CaMgSe₂ (R3̄m) by vdW-DF-C09 -> formation energy -1.77 eV per atom
Zr₄N₂TeSe (P6̄m2) by HISS -> volume 16.5 Å³ per atom